Calculated properties

A Hf substitutional on Al (HfAl) in Al2SbAs [P-4m2] (chemically ordered alloy) was studied in HSE, where its d_NN(Hf–As) at q = +1 equals 2.61 angstrom, its Hf dopant offset from the lattice site at q = +1 equals 0.12 angstrom, its d_NN(Hf–As) at q = 0 equals 2.60 angstrom and its Hf dopant offset from the lattice site at q = 0 equals 0.32 angstrom.